Q: What does r²SCAN+rVV10 give for trigonal SrMg2Bi2(0001) grown on cubic CaS(100)?
A: The work of separation is 0.762 J/m², the shortest distance across is 2.56 Å and the interface dipole is 0.806 eV.